* kesterite Ag₂ZnGeS₄ [I-4, No. 82]: HSE06+D3 enthalpy of formation -0.48 eV/atom [experiment: Ag2ZnGeS4 (phase not stated): formation enthalpy = -449.2 kJ/mol (298.15 K, from equilibrium with GeS, GeS2 and ZnS, extrapolated from about 500 K, EMF of galvanic cells)]
* MgCd₄TeS₄ [I-4, No. 82]: r2SCAN+rVV10 mean atomic volume 26.1 Å³/atom
* MnNi₆As [Fm-3m, No. 225]: r2SCAN+rVV10 theoretical energy band gap 0.00 eV
* HgGaSbTe [R3m, No. 160]: Boltzmann equation in r2SCAN+rVV10 fractional contribution of intermode tunnelling to κph at T = 300 K from the phonon Boltzmann equation in r2SCAN 4.00 %, r2SCAN BTE mode-averaged phonon linewidth normalized by frequency at 300 K 4.50 %
* BaSrLaBiO₆ [P-1, No. 2]: r2SCAN+rVV10 lattice thermal conductivity along the a axis at 300 K from the Boltzmann transport equation with r2SCAN 1.62 W/(m K), r2SCAN lattice thermal conductivity κL in the b direction at 300 K from the phonon Boltzmann equation 1.60 W/(m K), c-axis lattice thermal conductivity at 300 K from the Boltzmann transport equation with r2SCAN 1.53 W/(m K), mean free path above which phonons carry half of the heat at 300 K (Boltzmann transport, r²SCAN) 17.8 nm, mean κ_lat at 300 K with no phonon–isotope scattering (r2SCAN phonon BTE) 1.58 W/(m K), τ_4ph⁻¹/τ_tot⁻¹ for heat-carrying modes (r2SCAN-BTE, T = 300 K) 20.0 %
* ZnAlAsS [R3m, No. 160]: r2SCANh enthalpy of formation -0.84 eV/atom
* CuV₂Te₄(11-4) surface [C2/m, No. 12]: r2SCAN surface energy γ 0.35 J/m2
* CdWN₂ [P6₃/mmc, No. 194], temperature: 300, grain: 50: PBEsol (remark: without scattering by electrons; metallic, and in good metals electrons carry most of the heat; the lattice part leaves out scattering by electrons, so may be too high) lattice thermal conductivity along the most conductive direction at 300 K from the Boltzmann transport equation with PBEsol 64.50 W/(m K), orientation-averaged κph at 300 K with all elements monoisotopic, from PBEsol Boltzmann transport 55.75 W/(m K), a-axis lattice thermal conductivity at 300 K (BTE, PBEsol) 64.50 W/(m K), BTE-calculated LTC parallel to the b axis at 300 K using the PBEsol functional 64.50 W/(m K), c-axis lattice thermal conductivity at 300 K (BTE, PBEsol) 24.38 W/(m K)
* CuHg2GaS4 [I-42m], temperature: 300: HSE06 maximum directional lattice thermal conductivity κ_lat at T = 300 K (BTE with HSE06 force constants) 1.75 W/(m K), mean lattice contribution to the thermal conductivity at 300 K with all elements monoisotopic (Boltzmann equation, HSE06) 1.57 W/(m K), proportion of heat-carrying phonon scattering due to 4-phonon interactions at 300 K (Peierls-Boltzmann equation, HSE06 hybrid functional) 30.6 %, Λ50 at 300 K (phonon BTE, HSE06) 31.1 nm, phonon thermal conductivity along a at 300 K from the BTE with HSE06 force constants 1.75 W/(m K), HSE06 phonon thermal conductivity in the b direction at 300 K from Boltzmann transport theory 1.75 W/(m K)
* Sr2Nb2O7 [P-1]: r2SCAN enthalpy of formation -3.13 eV/atom
* orthorhombic praseodymium scandium oxide: r2SCAN ρ 5.92 g cm⁻³, energy above the lowest-energy combination of other phases -59 meV/atom [experiment: density = 5.965 g/cm³ (perovskite, from unit-cell volume)]
* Ca2PbO4 [Pbam], (111) surface: r2SCAN+rVV10 VBM depth below vacuum 5.38 eV
* SrNdCrO4 [I4mm], (110) surface: r2SCAN surface energy γ 1.38 J/m2
* löllingite-type ruthenium diarsenide(010) surface: r2SCAN surface energy γ 1.44 J/m2
* titanium silicocarbide [P6₃/mmc, No. 194]: phonons alone in r2SCAN, at 300 K electron MFP at 300 K (r²SCAN, incl. SOC correction if any) 9.0 nm, ρph(300 K) from r2SCAN with any SOC correction 18.80 μΩ cm
* Cu₅ZnP [P4/mmm, No. 123]: phonons alone in r2SCAN, at 300 K electron mean free path λ at 300 K (r2SCAN) 9.9 nm